Calculated properties

rhombohedral GeSb$_{2}$S$_{4}$ (space group R3m, No. 160), Se$_{\mathrm{S}}$ (site 2 of 4), 1 in 16; rev-vdW-DF2; substitution energy: 0.09 eV
monoclinic Sc$_{2}$InGa$_{3}$N$_{6}$ (space group Pm, No. 6), Sn$_{\mathrm{Ga}}$ (site 3 of 3), 1 in 6; PET-MAD-S 1.6+D3(BJ) (machine-learned potential); substitution energy: 0.72 eV